[PET-MAD-S 1.6 (machine-learned potential)] In6Se7 in P21/m, -0.75% biaxial strain in the (100) plane: strain energy E_s = 0.619 meV atom⁻¹, mean in-plane stress σ_∥ (positive = tensile) = -0.512 GPa
[PBEsol] PtPd2NiSi4 in P4mm, -3.6% biaxial strain in the (001) plane, other dimensions held: strain energy E_s = 47.90 meV atom⁻¹, mean in-plane stress σ_∥ (positive = tensile) = -17.18 GPa